formula, symmetry, system, theory, remark, result
monoclinic C₆H₃F₃, C2/c, -, LDA, doubtful, hole effective mass (harmonic mean over directions) 6.145 mₑ
Ba2CoZnSe6, Fm-3m, -, PBEsol, -, volume 23.7 Å^3/atom
tetragonal Na₂H₄InO₄Br, P4/nmm, in the Na₂H₄InO₄Cl lattice, r2SCAN, -, effective mass of electrons 0.42 mₑ
rhombohedral MgZr₂Pt₄Zn, R3̄m, "R3̄m-ordered, unlike-pair fraction 100%", r²SCAN+SOC, -, electronic DOS in a window of about ±0.4 eV centered on the Fermi energy 0.503 states/eV per atom
orthorhombic YTaN₂O, Pmc2₁, pressure: 20 GPa, SOGGA, -, hole effective mass (harmonic mean over directions) 0.609 mₑ
cubic BaSnF₆, Fm3̄m, under biaxial strain of -1.6% in the (111) plane, LDA, -, effective mass of electrons 0.72 mₑ
N2O, Pnma, +1.12% shear strain between [001] and [100], r²SCAN+D3(BJ), doubtful, hole effective mass (harmonic mean over directions) 7.315 mₑ
monoclinic CoPb, C2/m, in the CoSn lattice, r2SCAN, -, theoretical bandgap energy 0.00 eV
orthorhombic La₄Au₃Ag, Pmm2, -, PBEsol, -, bulk modulus K 69 GPa
body-centered tetragonal In, -, -, r2SCAN, -, electronic DOS in a window of about ±0.2 eV centered on the Fermi energy 0.389 states/eV per atom; avg. Fermi velocity v_F 16.68 10⁵ m/s
monoclinic PbBi₂O₄, C2/m, -, PBEsol, -, bulk modulus K 39 GPa
tetragonal SrCaB₄C₄, P4/mcc, -, MVS, -, effective mass of electrons 0.75 mₑ
MgCdHg2Se4, P3m1, -, HSE06, -, theoretical bandgap energy 0.59 eV
rhombohedral MgLuPd₄In₂, R3̄m, +1.5% axial strain in the [0001] direction, r2SCAN, -, cell parameter a 4.628 Å; c-axis lattice parameter 22.95 Å; mass density 10.00 g/cm3; average nearest-neighbor distance 2.805 Å; shortest Pd–neighbor distance in the first coordination shell 2.792 Å; longest Pd bond length in the first coordination shell 3.377 Å
cubic PtTi₇, Fm3̄m, -, GFN1-xTB (tight binding), -, volume 17.7 Å^3/atom
SnGe9, I-4m2, -, mBEEF, doubtful: it includes the strain energy of another functional's geometry, E_form 0.04 eV per atom